Formula, Space group, System, Method, Remark, Substitution energy [eV]
NaAg₂PS₄, "I-42m, tetragonal", "arsenic-on-phosphorus substitution, 1/4 substitution", rVV10, -, 0.9
Ca₂Pt₂Sn intermetallic, "C2/m, monoclinic", "arsenic-on-tin substitution, 1/6 substitution", r2SCAN, -, -0.3
Mg₃Zn₅S₅Se₃, "Pm, monoclinic", "chlorine-on-selenium substitution (site 3 of 3), 1/6 substitution", LDA, doubtful: it includes the strain energy of another functional's geometry, 0.9
CuSbS₂, "P-1, triclinic", "cobalt-on-copper substitution (2-fold site), 1/8 substitution", HSE06, doubtful: it includes the strain energy of another functional's geometry, 1.1